Simulation summary

Formula; Space group; Method; Remark; Result
Y4Se3S2; C2/m, #12; r2SCAN+rVV10; -; "partial DOS of Y 4d states at EF per eV and Y atom 0.63; partial DOS of Se 4p states at EF per eV and Se atom 0.068; partial DOS of S 3p states at EF per eV and S atom 0.081"
YFe4Ga8; I4/mmm; DFT (r2SCAN); -; "Drude plasma frequency 2.89 eV; rms band velocity at the Fermi level 3.43 ×10⁵ m/s; ρ0λ product 21.8 ×10⁻¹⁶ Ω m²; smallest principal plasma frequency 2.87 eV; plasma frequency along the direction where it is highest 2.94 eV; best-axis ρλ 21.2 ×10⁻¹⁶ Ω m²"
HfGe2F8; C2/m, #12; r2SCAN+rVV10; -; "in-plane conduction-band effective mass 1.2 mₑ; n-type DOS effective mass 3.6 mₑ; NC (300 K) 1.7e+20 cm⁻³; energy distance from the lowest conduction band to the next 0.30 eV; hole mass 2.6 mₑ; in-plane hole effective mass 2.7 mₑ"
Ca3As2F; C2/c; r2SCAN shifted to the HSE06 gap; -; "calculated energy difference ΔE (absorption onset minus band gap) 0.19 eV; direct absorption onset at α = 10 μm⁻¹ 2.64 eV; 589 nm absorption coefficient due to k-conserving transitions 4.2 per μm; limiting efficiency of a 0.5-micrometre-thick solar cell based on the direct absorption spectrum 24.6 %"
CsPmCdSe3; Cmcm, #63; r2SCAN+rVV10; -; "shortest Cd–Se distance 2.60 Å; shortest Pm–Se distance 2.97 Å; shortest Cs–Se distance 3.60 Å"
KAg2MoCl8; P-1, #2; r2SCAN+U+rVV10; -; Fermi-level density of states 0.11 per eV per atom
Y2SiSe; R-3m; hybrid DFT (HSE06); -; calculated band-gap energy 0.00 eV
Ir2Pd3; R-3m, #166; DFT (r2SCAN); -; "optical reflectivity R at 450 nm 72 %; optical reflectivity R at 550 nm 76 %; optical reflectivity R at 633 nm 78 %; optical reflectivity R at 650 nm 79 %"
TlYBeF6; P2_1/m, #11; DFT (r2SCAN); -; "magnitude of the Be quadrupole coupling constant 0.089 MHz; highest NQR transition frequency for Be 0.049 MHz"
La6Sn3O2; I4/mmm, #139; DFT (r2SCAN); metallic, and in good metals electrons carry most of the heat; "electronic contribution to the thermal conductivity at 300 K (Wiedemann–Franz law) 8.6 W/(m·K); ratio of bulk modulus to shear modulus 1.96; longitudinal speed of sound 4.06 km/s; transverse wave speed cT 2.24 km/s; mean sound velocity vm 2.50 km/s; θ_Debye 241 K; minimum lattice contribution to the thermal conductivity 0.50 W/(m·K)"
In11Sb3O24; P1, #1; DFT (r2SCAN); -; effective mass of electrons 0.21 mₑ
BaGeO3; C2/c, #15; DFT (r2SCAN); -; "C11 141 GPa; C12 62.3 GPa; C13 62.4 GPa; C22 108 GPa; C23 61.0 GPa; C33 81.2 GPa"
Rb2KTlF6; C2/m, #12; DFT (r2SCAN); -; effective mass of electrons 0.90 mₑ
Co2FeSi; P4/mmm, #123; DFT (r2SCAN); -; "Drude plasma frequency 5.63 eV; rms band velocity at the Fermi level 5.86 ×10⁵ m/s; ρ0λ product 11.3 ×10⁻¹⁶ Ω m²; smallest principal plasma frequency 5.53 eV; plasma frequency along the direction where it is highest 5.68 eV; best-axis ρλ 10.8 ×10⁻¹⁶ Ω m²"
K2SrF6; P-1, #2; DFT (r2SCAN); -; "nearest-neighbour spacing d(F–F) 1.60 Å; shortest Sr–F distance 2.40 Å; shortest K–F distance 2.61 Å"
Rb4SrNp3O12; Im-3m; DFT (r2SCAN); -; effective mass of electrons 3.20 mₑ
Sr2CaCu4O8; Cmmm, #65; DFT (r2SCAN); -; Fermi-level density of states 0.22 per eV per atom
Tl5Nb2S4Br9; Immm, #71; r2SCAN+rVV10; -; "C11 42.6 GPa; C12 12.6 GPa; C13 11.2 GPa; C22 34.3 GPa; C23 25.7 GPa; C33 38.0 GPa"
Ni2RuPt; I-4m2, #119; DFT (r2SCAN); -; "D(EF) with spin-orbit interaction 1.17 per eV per atom; cohesive energy with SOC 5.06 eV per atom"
RbAgMnSe2; Cmme, #67; r2SCAN+rVV10; -; "n-type DOS effective mass 0.82 mₑ; NC (300 K) 1.9e+19 cm⁻³; energy separation to the next conduction band of the same spin 0.06 eV; hole mass 2.0 mₑ; hole DOS effective mass 4.0 mₑ; effective density of states for holes at T = 300 K 2e+20 cm⁻³"
CuAu; Pmma, #51; DFT (r2SCAN); -; "volume-normalized absorption cross section of a small nanosphere in water (400–700 nm) 27 μm²/μm³; volume-normalized absorption cross section of a small nanosphere in water (700–1350 nm) 1.9 μm²/μm³"
ordered Cs1.5K0.5AuAs; Pm, #6; r2SCAN+rVV10; -; "hole effective mass at 9° from [10−1] 1.2 mₑ; mh* (∥ b) 2.0 mₑ; hole effective mass at 5° from [101] 3.5 mₑ"
Y6AuIn5; Cmmm, #65; DFT (r2SCAN); -; "volume-normalized absorption cross section of a small nanosphere in water (400–700 nm) 15 μm²/μm³; volume-normalized absorption cross section of a small nanosphere in water (700–1350 nm) 4.1 μm²/μm³"
Ti4IrAg; P4/mmm, #123; DFT (r2SCAN); -; "number of 3d electrons per titanium atom in filled states 2.9; mean energy of the filled titanium 3d states measured from the Fermi level -1.54 eV; number of 5d electrons per iridium atom in filled states 8.0; mean energy of the filled iridium 5d states measured from the Fermi level -3.78 eV; number of 4d electrons per silver atom in filled states 9.7; mean energy of the filled silver 4d states measured from the Fermi level -5.34 eV"